Calculated properties

When Fe₃Co₄Ga₂ (P3̄m1) is calculated with SevenNet-l3i5 (machine-learned potential), the cell volume per atom is 12 Å³ per atom.